DFT results

Q: What does r2SCAN meta-GGA give for Ga₂Si₂O₇(100) surface (No. 14) (O termination above Ga, O and Si)?
A: The E_SS − E_V (filled surface states) is 0.66 eV and the mean of the two principal surface stresses (tension positive) is 1.5 N/m.

Q: What does r2SCAN with HSE06 band edges give for an O antisite on the Se site in Hf₂Y₂O₅Se₂ (No. 139) (growth conditions most conducive to defect formation)?
A: The formation energy for E_F in the middle of the band gap is 1.71 eV.

Task: estimate the r2SCAN meta-GGA result for β-pyrochlore Os₂RbO₆(111) surface (3 O termination above Rb).
Answer: WF 4.90 eV

Q: What does r2SCAN meta-GGA give for F incorporated on the O sublattice neighboring Na incorporated on the Sn sublattice in alpha-SnO?
A: The lowest total energy found for defects 4.24 Å apart minus that of the nearest pair in the 0 charge state is 0.38 eV and the lowest total energy found for defects 4.41 Å apart minus that of the nearest pair in the 0 charge state is 0.24 eV.